First-principles data

Compound	Symmetry	Case	Method	ρ0 × λ (∥ c) [10⁻¹⁶ Ω m²]
NbWC	P4/nmm	-	DFT-r2SCAN	7.579
YIrCoSi2	I-4m2	at the lattice parameters of CaIrCoSi2	DFT-PBEsol	11.34
Zr4Al	I4/m	-	DFT-r2SCAN	10.79
Cu2GaSi	P4/mmm	at the lattice parameters of Ni2GaSi	DFT-PBEsol	5.085
IrRhIn2	P4/mmm	-	DFT-PBEsol	17.69
BaSrLi	I4mm	-	DFT-r2SCAN	20.87
Y2ZnGe3	P-6m2	-	DFT-r2SCAN	43.75
BaAuSi3	I4mm	-	DFT-r2SCAN	65.67